Simulation summary

At the PET-OMat-S+D3(BJ) (machine-learned potential) level, CH6F6N3As (R-3m) shows a frequency of the lowest Γ-point optical mode (negative values denote imaginary frequencies) of 61.17 cm-1.
At the DFT (LDA) level, RbCdCl2Br (P4/mmm) (+2% uniaxial strain along [001], other dimensions held) shows a calculated band gap of 1.04 eV.
According to DFT-r2SCAN, NaYCl2Br2 (R3m) has a ΔHf of -2.20 eV/atom.
According to DFT-r2SCAN, Mg2ZnAs2 (Ibam) has an average volume per atom of 19.7 A^3/atom.
According to DFT-PBEsol, LaOs2Ge2 (I4/mmm) has an elastic stiffness c33 of 207.8 GPa, an elastic stiffness c44 of 69.48 GPa, a νH of 0.299, a longitudinal wave speed cL in a polycrystal of 4.446 km/s, a polycrystalline shear wave velocity of 2.382 km/s and a Debye characteristic temperature from elastic data of 300.0 K.
According to DFT-r2SCAN, Ta5NbS8 (Pm) has an average volume per atom of 19.3 A^3/atom.
According to GAM, ordered Ta0.5Nb0.5Fe2 (P-3m1) (remark: doubtful: it includes the strain energy of another functional's geometry) has a ΔHf of -0.03 eV/atom.
At the DFT (LDA) level, CdCoC4N4Se4 (I-4) shows a total magnetic moment per atom of 0.21 μB/atom.
According to DFT-HSE06, ordered Al0.75Ga0.25PS3Se (P1) (+1% biaxial strain in the (001) plane) has a calculated minimum vertical band gap of 3.309 eV.
According to PET-OMat-S (machine-learned potential), CsSnPBr6 (P312) has a frequency of the lowest Γ-point optical mode (negative values denote imaginary frequencies) of -72.46 cm-1.
At the DFT-r2SCAN level, CsLuS2 (R-3m) shows an average volume per atom of 27.9 A^3/atom.
At the LMBJ level, Zn4SSe3 (Amm2) (-1.5% uniaxial strain along [010], other dimensions held) shows an average electron effective mass of 0.22 mₑ.
According to DFT-PBEsol, Ba2SrScO6 (Fm-3m) (at 2 GPa) has a density of states within about 0.2 eV of the Fermi energy of 1.480 states/eV per atom.
According to DFT-HSE06, KHCl2 (P2_1/m) (on the lattice of TlHCl2) has a calculated minimum vertical band gap of 6.688 eV.
According to PBEsol+SOC, YPdMn (Pmma) (remark: not the ground state; doubtful) has a density of states within about 0.2 eV of the Fermi energy of 0.790 states/eV per atom.
At the N12-SX level, Ti4NbGa3 (I4/mmm) shows a calculated band gap of 0.00 eV.
At the DFT-HSE06 level, Mg2YSbO6 (R3) (remark: doubtful) shows a hole effective mass (harmonic mean over directions) of 3.348 mₑ.
At the DFT (LDA) level, GaAlNSb (P3m1) shows an average volume per atom of 17.8 A^3/atom.
At the PET-OMat-S (machine-learned potential) level, La2CoAg (R-3m) shows a modulus of rigidity (Hill average) of 14.71 GPa, an isotropic Young's modulus in the Voigt–Reuss–Hill (VRH) scheme of 39.36 GPa, a total energy with respect to the P21/m structure of 73.86 meV atom⁻¹, a νH of 0.338, a longitudinal wave speed cL in a polycrystal of 2.991 km/s and a polycrystalline shear wave velocity of 1.479 km/s.
According to r2SCAN+D3(BJ)-ATM, C8H12S4 (P-1) has an average volume per atom of 11.1 A^3/atom.
According to DFT-r2SCAN, Li3In (I4/mmm) (on the lattice of Pd3In) has an elastic stiffness c44 of 43.69 GPa.
According to vdW-DF-cx, Li2MnBr5 (Cm) has a highest spin moment of any atom of 3.734 Bohr magnetons.
According to PET-OMat-S (machine-learned potential), NbMo2Pt2Ge6 (Cm) has a frequency of the lowest Γ-point optical mode (negative values denote imaginary frequencies) of 44.45 cm-1.
At the GW (G0W0 from r2SCAN) level, CaTl2I4 (C2/m) shows a calculated band gap of 4.45 eV.
At the DFT-r2SCAN level, PbSnCuSe3 (P2_1/m) shows a crystal density of 6.875 g/cm^3, an avg. NN distance rNN of 2.709 Å, a lattice parameter a of 8.689 Å, a b lattice parameter of 4.042 Å, a lattice parameter c of 8.866 Å and a β angle of the conventional unit cell of 103.7 °.
At the DFT (LDA) level, Fe5Si (C2/m) (no spin) shows an average volume per atom of 9.9 A^3/atom.
According to DFT-PBEsol, TaNbPt (Fmmm) has a frequency of the lowest Γ-point optical mode (negative values denote imaginary frequencies) of 83.46 cm-1.
According to DFT-r2SCAN, VNiAs (Pnma) (+2% uniaxial strain along [100]) has an average volume per atom of 12.9 A^3/atom.
According to DFT-PBEsol, Zr2NbGe2 (P4/mbm) has a frequency of the lowest Γ-point optical mode (negative values denote imaginary frequencies) of 116.5 cm-1.
At the DFT-PBEsol level, HfTiSb (P-62m) shows an average volume per atom of 19.6 A^3/atom.
According to WC, BaCo2Cl6 (P-31m) has a highest spin moment of any atom of 2.456 Bohr magnetons.
At the DFT-r2SCAN level, Sc3S (R-3c) shows a crystal density of 3.068 g/cm^3, an avg. NN distance rNN of 2.497 Å, a lattice parameter a of 6.066 Å, a lattice parameter c of 17.01 Å and an average S-site bond length (6 nearest neighbors) of 2.497 Å.